First-principles data

| Formula | System | Theory | Remark | E/atom above the bulk metal [eV] | per-atom atomisation energy of the adsorbed cluster into gas-phase atoms, leaving the clean slab [eV] |
|---|---|---|---|---|---|
| 3-atom Ta cluster on hydroxylated monoclinic HfO2(-111), with 2.3 terminal OH and 2.3 bridging OH per nm² | minimum-energy geometry found, adsorbate–surface reaction allowed | rev-vdW-DF2 | the same calculation in r2SCAN+rVV10 missed its lab check; it reacts with the surface, and a lower structure may well be missing | 1.92 | 6.33 |